Computed values

a mean-field microkinetic model on rev-vdW-DF2 (worse than guessing on published processes) predicts that thermal ALD of NiAl on Al/Ni-terminated NiAl(110) from Ni(iPr-amd)2, then Al(CH3CH(CH2)CH3)3 (doses: 10 Pa for 2 s then 100 Pa for 10 s, with 5 s purges, iPr-amd: N,N'-diisopropylacetamidinate) (remark: this model missed its lab check; the precursor already loosens a ligand as it lands; the model has no sink for the precursor's carbon, so any that stays limits growth; no growth of NiAl, with solid C favoured; that may be false, as this functional puts deposition too far uphill) has a net GPC (Al, 100 °C) of 0.00 atoms/nm² and a net GPC (Ni, 100 °C) of 0.00 atoms/nm².